DFT results

crystal  space group  system  theory  remark  result
titanium(II) chloride (TiCl2)  #160  freestanding sheet, number of layers: 3  rVV10  doubtful  ionization potential 4.47 eV
Hf2CrB6  #162  Ti_{Hf}, site fraction 1/6  SevenNet-0 (machine-learned potential)  -  substitution energy -0.24 eV
Y3Pd2Sn3  P-62m  (10-10) surface, 6.5 Å film  DFT-r2SCAN  -  calculated band gap 0.00 eV
Co3CuAl4  P4/mmm  (110) surface, 8.0 Å film  r²SCAN+rVV10  -  work function 4.93 eV
PdAu4Ag4  I4/mmm  (001) surface, 8.0 Å film  EAM (force field)  -  surface energy 1.07 J/m2
Pt5Se7Te3  #1  -  rVV10  -  density of states within about 0.4 eV of the Fermi level 0.338 states/eV per atom
RuPt4Pd3  #139  neutral Pd_{Ru}, 32-atom host supercell, chemical potentials taken from the elemental phases  DFT-r2SCAN  -  formation energy -0.39 eV
SrYAgSSe2  #63  -  DFT-HSE06  -  volume 24.6 Å³/atom